Simulation summary

With rev-vdW-DF2, we obtain for the surface step Ir(CH3C(O)CC(CH3)O)(C2H4)2* → Ir(C2H4)2* + CH3C(O)CC(CH3)O* on the Ir(111) surface (remark: this method missed its lab check; no saddle, as the path falls straight to the products; the top lies below the separated reactants or products) a barrier along the proposed path, relative to the adsorbed reactant of -0.05 eV.
Calculations on splitting of SiHOC(CH3)(CHC(CH3)(O))* on Mo(321) into co-product adsorbates acetylacetonate (acac*) and SiH* (acac: acetylacetonate) with r²SCAN+rVV10//rev-vdW-DF2 (remark: the same calculation in rev-vdW-DF2 missed its lab check; no saddle, as the path falls straight to the products) yield a barrier along the proposed path, relative to the adsorbed reactant of 0.10 eV.
Calculations on the reaction Mo(N(CH3)2)2* → Mo(N(CH3)2)* + N(CH3)2* on Si-terminated tetragonal MoSi2(112) with optB88-vdW//rev-vdW-DF2 (remark: the same calculation in rev-vdW-DF2 missed its lab check; no saddle was found on the path) yield a barrier along the proposed path, relative to the adsorbed reactant of 0.90 eV.
Calculations on the elementary step RuH(PF2)2* + * → Ru(PF2)2* + H* on Ru(0001) with optB88-vdW//rev-vdW-DF2 (remark: the same calculation in rev-vdW-DF2 missed its lab check; no saddle, as the path falls straight to the products) yield a barrier along the proposed path, relative to the adsorbed reactant of 0.00 eV.
With RPBE//rev-vdW-DF2, we obtain for the elementary step WOBr3* + * → WBr3* + O* on W(110) (remark: a bond is so stretched that an adsorbate may be little more than its pieces; the barrier may be far too high, as the path may not begin at the reactant's lowest pose; no saddle, as the path falls straight to the products; a reactant or product has no intact minimum; further bonds break past the saddle) a barrier along the proposed path, relative to the adsorbed reactant of 0.58 eV.
Calculations on decomposition of adsorbed Rh(PF3)3 to adsorbed Rh(PF3)2 and adsorbed PF3 on the Rh(111) surface with optB88-vdW//rev-vdW-DF2 (remark: the same calculation in rev-vdW-DF2 missed its lab check; a bond is so stretched that an adsorbate may be little more than its pieces; the path may not begin at the reactant's pose; no saddle, as the path falls straight to the products; the top lies below the separated reactants or products) yield a barrier along the proposed path, relative to the adsorbed reactant of -0.04 eV.
Calculations on the elementary step SiIOCH(CH3)2* + * → SiOCH(CH3)2* + I* on C54-TiSi2(111) with Si termination with rev-vdW-DF2 (remark: this method missed its lab check; no saddle, as the path falls straight to the products) yield a barrier along the proposed path, relative to the adsorbed reactant of 0.31 eV.
With optB88-vdW//rev-vdW-DF2, we obtain for dissociation of adsorbed SiCl3 into adsorbed SiCl2 and an adsorbed Cl atom on Si-terminated MnP-type RhSi(011) (axes b < a < c) (remark: the same calculation in rev-vdW-DF2 missed its lab check; no saddle, as the path falls straight to the products; the top lies below the separated reactants or products) a barrier along the proposed path, relative to the adsorbed reactant of -0.03 eV.